At the r2SCAN+U level, GaMnTeO6 [C2/c, monoclinic] shows a largest phonon frequency in the Brillouin zone of 726 cm^-1, a frequency of the highest longitudinal optical (LO) mode at the Γ point of 722 cm^-1, a centroid of the phonon DOS of 400 cm^-1, a first-moment Debye temperature of 767 K, a largest phonon DOS gap of 0 cm^-1 and a zero-point energy of 74.4 meV/atom.
According to r2SCAN, Ca2PO3N [Pnma] has a mean ε∞ of 3.39.
According to r2SCAN, iodide sodalite (Al3Na4Si3O12I) has a largest thickness-shear coupling k² of 4.7 %, a highest e31,f under substrate clamping of 0.29 C/m2 and a largest piezoelectric energy harvesting (PEH) figure of merit of 1.8 GPa.
According to r2SCAN+SOC, n-type carriers in BaSe2F10 [C2/c, monoclinic] has a S at carrier concentration 1e+18 cm⁻³ and T = 900 K of -780 μV/K, a S at carrier concentration 1e+19 cm⁻³ and T = 900 K of -581 μV/K, a S at carrier concentration 1e+20 cm⁻³ and T = 900 K of -383 μV/K and a S at carrier concentration 1e+21 cm⁻³ and T = 900 K of -184 μV/K.